Simulation summary

According to r2SCAN+rVV10, S₄Sn₃ in C2/m, #12 has an energy of formation of -0.43 eV/atom.
According to r2SCAN+rVV10, AgAl₅Se₈ in P4̄2m, #111 has an energy of formation of -0.90 eV/atom.